Calculated properties

A surface Ru atom (bonded to 6 Al and 4 Ru, and to I of the adsorbate; 0.1 Å above the adsorbate-free surface's top heavy atom; one of 2 alike) beside reacted HI (split into I (on Ru) and H (on Ru)) on clean RuAl(110) slab (θ = 1.00 nm⁻²) was studied in r²SCAN+rVV10 (remark: other products may be lower), where its min. Ru-Al bond distance equals 2.56 Å, its max. Ru-Al bond distance equals 2.65 Å, its lower end of the Ru–Ru bond-length range equals 2.95 Å, its longest Ru–Ru bond length equals 3.04 Å and its length of the Ru-I bond to the adsorbed species equals 2.70 Å.